Calculated properties

We ran DFT-PBEsol on Cu$_{2}$LaNi$_{2}$Ti (P-3m1) and found that its theoretical energy gap is 0.00 eV. When C$_{6}$H$_{8}$Al$_{2}$O$_{4}$ (P-1) is calculated with B1WC, the theoretical energy gap is 3.88 eV. When MgTe$_{4}$Y$_{2}$ (R-3m) is calculated with GW (G0W0@r²SCAN), the theoretical energy gap is 2.06 eV. When carbon dioxide (Pbcn) (at p = 2 GPa) is calculated with DD-r²SCANH, the theoretical energy gap is 11.74 eV.